According to r2SCAN, a Zn atom (bonded to 4 O at 1.92 to 2.14 Å) in amorphous InGaZnO4 (cooled at 270 K/ps) (defect-free, quenched sample 6) (remark: such values missed their lab check; a learned potential made the glass) has a quadrupole coupling C_Q of ⁶⁷Zn of 23.6 MHz and a field-gradient asymmetry η of 0.72.
At the HSE06 on r2SCAN geometries level, a Zn atom (bonded to 4 O; 1.91 Å from the defect) at an O vacancy (charge +2; the missing O was bonded to 4 Zn; nearest metals Zn at 1.9 Å, Zn at 2.0 Å, Zn at 2.1 Å, Zn at 2.5 Å and Zn at 2.9 Å) in amorphous In-Zn-O with In:Zn = 1:5 (remark: such values missed their lab check; a learned potential made the glass) shows a quadrupole coupling C_Q of ⁶⁷Zn of 21.3 MHz.
According to r2SCAN, a Zn atom (bonded to 4 O at 1.97 to 2.09 Å) in amorphous In-Ga-Zn oxide (In:Ga:Zn = 1:1:4) (defect-free, quenched sample 1) (remark: such values missed their lab check; a learned potential made the glass; the sign means little, as η is near 1) has a quadrupole coupling C_Q of ⁶⁷Zn of -10.6 MHz and a field-gradient asymmetry η of 0.96.
According to LAK on r2SCAN geometries, a Zn atom (bonded to 4 O; 3.80 Å from the defect) at interstitial H (charge -1; as a hydroxyl; nearest metals Ga at 2.4 Å, Zn at 2.5 Å, In at 3.1 Å, Ga at 3.4 Å and Zn at 3.7 Å) in amorphous InGaZnO_x (In/Ga/Zn molar ratio 1/3/2) (remark: such values missed their lab check; a learned potential made the glass; it may ionize in a larger cell; metals trap two of the electrons, and in HSE06 such forms are almost never as stable as charge +1) has a quadrupole coupling C_Q of ⁶⁷Zn of -27.5 MHz.
According to r2SCAN, a Zn atom (bonded to 4 O; 2.52 Å from the defect) at an O vacancy holding one H (charge -1; as H on metal; the missing O was bonded to 1 Ga and 3 Zn; nearest metals Ga at 1.7 Å, Zn at 2.0 Å, Zn at 2.7 Å, Zn at 3.1 Å and Zn at 3.2 Å) in amorphous InGaZnO_x (In/Ga/Zn molar ratio 1/3/6) (remark: such values missed their lab check; a learned potential made the glass; it may ionize in a larger cell; metals trap two of the electrons, and in HSE06 such forms are almost never as stable as charge +1) has a quadrupole coupling C_Q of ⁶⁷Zn of 22.2 MHz and a field-gradient asymmetry η of 0.47.
At the LAK on r2SCAN geometries level, a Zn atom (bonded to 4 O; 2.64 Å from the defect) at interstitial H (charge -1; as a hydroxyl; nearest metals Zn at 2.5 Å, In at 2.6 Å, Zn at 2.6 Å, Zn at 2.9 Å and Zn at 3.0 Å) in amorphous InGaZnO_x (In/Ga/Zn molar ratio 1/1/2) (remark: such values missed their lab check; a learned potential made the glass; it may ionize in a larger cell; metals trap two of the electrons, and in HSE06 such forms are almost never as stable as charge +1; includes a lasting rearrangement of the glass) shows a quadrupole coupling C_Q of ⁶⁷Zn of 28.8 MHz.
According to r2SCAN with semicore states, a Zn atom (bonded to 4 O at 1.92 to 2.07 Å) (the 2nd highest in coupling of 3 such) in amorphous InGaZnO_x (In/Ga/Zn molar ratio 2/1/3) (pristine, quenched model 2) (remark: such values missed their lab check; a learned potential made the glass) has a quadrupole coupling C_Q of ⁶⁷Zn of 20.2 MHz.
At the r2SCAN level, a Zn atom (bonded to 5 O; 3.76 Å from the defect) at an O vacancy holding two H (charge +2; as one H on metal and a hydroxyl; the missing O was bonded to 4 In; nearest metals In at 2.0 Å, In at 2.1 Å, In at 2.4 Å, In at 2.6 Å and In at 3.5 Å) in amorphous In-Zn-O with In:Zn = 1:1 (remark: such values missed their lab check; a learned potential made the glass) shows a quadrupole coupling C_Q of ⁶⁷Zn of -25.1 MHz and a field-gradient asymmetry η of 0.71.
At the r2SCAN with semicore states level, a Zn atom (bonded to 5 O at 1.94 to 2.18 Å) in amorphous InGaZnO_x (In/Ga/Zn molar ratio 2/2/1) (pristine, quenched model 2) (remark: such values missed their lab check; a learned potential made the glass) shows a quadrupole coupling C_Q of ⁶⁷Zn of 13.2 MHz.